First-principles data

compound; symmetry; method; result
MgFe3P2; C2/m, monoclinic; r2SCAN; "occupation n_3d per Fe atom 6.9; Fe 3d-band center vs. E_F (occupied states) -2.61 eV; occupation n_3p per P atom 4.1; P 3p-band center vs. E_F (occupied states) -4.98 eV"
BaEr2ZnO5; Pnma; r2SCAN; "elastic tensor component C11 260 GPa; elastic tensor component C12 75.4 GPa; elastic tensor component C13 106 GPa; elastic tensor component C22 320 GPa; elastic tensor component C23 73.1 GPa; elastic tensor component C33 228 GPa"
C6H6Li2O6; C2/m, monoclinic; r2SCAN; r2SCAN band gap before spin-orbit correction 1.73 eV
Sc2Zn16In; R3m; r2SCAN; "λ_dip (reflectance) 620 nm; minimum reflectance of the dip 59 %"
BaAcMnS4; Cmcm; r2SCAN; "modulus of the Mn atomic spin moment with SO coupling 3.65 μ_B; total spin mag. moment incl. SO coupling 4.00 μB per formula unit"
Fe6CoIr; P4/mmm, tetragonal; r2SCAN; "shortest Fe–Co distance 2.47 Å; NN Fe–Fe separation 2.47 Å; shortest Fe–Ir distance 2.53 Å"
Mg2Al3B10; P6/mmm, hexagonal; r2SCAN; bulk modulus B 183 GPa
MoTeO6; R-3; r2SCAN; K 68.4 GPa
Cu2CrSe4; I-42m, tetragonal; r2SCAN+rVV10; formation enthalpy -0.3 eV atom⁻¹
BaAu2SnBi; P21/m, monoclinic; r2SCAN+rVV10; "CIE L* 76; CIELAB red-green coordinate a* 2; b* -2; C* (CIELAB color) 2"
EuPd; Cmcm, orthorhombic; r2SCAN; total magnetic moment per atom 0.0 μ_B/atom
LaMnAs2; P4/nmm; r2SCAN; "average volume of lanthanum atoms by Bader partitioning 21.9 Å3; average volume of manganese atoms by Bader partitioning 13.9 Å3; average volume of arsenic atoms by Bader partitioning 26.2 Å3"